DFT results

B2 RuV; vdW-DF-cx; computed bandgap energy: 0.00 eV [observed: band gap 0 eV (CsCl type, a metal, no gap)]
hexagonal BN, +3% biaxial strain in the (0001) plane; rev-vdW-DF2 (remark: doubtful); hole effective mass (harmonic mean over directions): 0.974 m₀
CGaTi$_2$ MAX phase [P6$_3$/mmc, hexagonal]; SCAN; density of electronic states g(E) within roughly 0.2 eV on either side of the Fermi level: 0.319 states/eV per atom
In$_2$NP [Cm, monoclinic]; PBEsol+D3; computed bandgap energy: 0.00 eV
GeSnTe$_2$ [Pm, monoclinic]; DFT-PBEsol; bulk modulus B$_0$: 37 GPa
C$_6$GeSi$_5$ [P3m1, trigonal], -4.5% biaxial strain in the (0001) plane; GFN1-xTB (tight binding) (remark: without LO-TO splitting); highest optical phonon frequency at Γ: 821 cm-1
CdMgO$_6$Zn$_4$ [P2/m, monoclinic]; DFT-PBEsol; bulk modulus B$_0$: 173 GPa
Ge$_4$Si$_3$Sn [Amm2, orthorhombic], +1.2% biaxial strain in the (001) plane; DFT-HSE06; computed bandgap energy: 0.66 eV
ClNPd$_2$ [P4$_2$, tetragonal]; SevenNet-l3i5 (machine-learned potential); heat of formation: 0.40 eV per atom
HfO$_6$Pb$_2$Zr [R3m, rhombohedral], at 3 GPa; DFT-PBE; relative volume variation: -2.266 %
C$_4$Ge$_2$Si$_5$Sn [P3m1, trigonal], +1.5% biaxial strain in the (10-10) plane; PBE+D3(BJ); density of electronic states g(E) within roughly 0.4 eV on either side of the Fermi level: 0.173 states/eV per atom
AgCuIn4 [I422]; PBE+D3; density of electronic states g(E) within roughly 0.2 eV on either side of the Fermi level: 0.383 states/eV per atom